Computed values

[OFR2] Co1 Hf3 Nb3 Sb2 in #189: formation enthalpy = -0.3 eV/atom
[HSE06] Ti4 W1 in #11 (remark: doubtful: it includes the strain energy of another functional's geometry): formation enthalpy = 0.1 eV/atom
[PET-OMat-S (machine-learned potential)] Nb5 Ni1 in #65: formation enthalpy = 0.0 eV/atom
[PBEsol] As4 Cd4 Ge1 P4 Si3 in #1: formation enthalpy = -0.1 eV/atom
[HSE06] Al2 As3 In1 in #9: formation enthalpy = -0.5 eV/atom
[HSE06] Co1 Te1 Y3 in #11 (remark: doubtful: it includes the strain energy of another functional's geometry): formation enthalpy = -0.6 eV/atom
[PBEsol] YGaSe2 in R-3m: formation enthalpy = -1.3 eV/atom
[MACE-MPA-0 (machine-learned potential)] Ir2 Sc4 Si1 in #166: formation enthalpy = -0.8 eV/atom
[r2SCAN+SOC] Al1 As3 Ga5 N3 in #157 (remark: doubtful: it includes the strain energy of another functional's geometry): formation enthalpy = -0.3 eV/atom
[PBEsol] B1 Ba1 Pd4 in #62: formation enthalpy = -0.5 eV/atom
[MACE-MPA-0 (machine-learned potential)] Hf1 Nb2 O8 Ti1 in #44: formation enthalpy = -3.0 eV/atom
[GAM] Au3 Cu1 Ga2 in #59 (remark: doubtful: it includes the strain energy of another functional's geometry): formation enthalpy = -0.1 eV/atom
[SevenNet-0 (machine-learned potential)] PbGaF5 in C2/c: formation enthalpy = -2.5 eV/atom
[r2SCAN+D3(BJ)] Pt3 S4 Se4 V1 in #6, 2D sheet, 1 layer: formation enthalpy = -0.5 eV/atom
[TM] HfZr3O8 in P422 (remark: doubtful: it includes the strain energy of another functional's geometry): formation enthalpy = -3.5 eV/atom
[revTPSS] Ca6 O1 Sn2 in #225 (remark: doubtful: it includes the strain energy of another functional's geometry): formation enthalpy = -1.2 eV/atom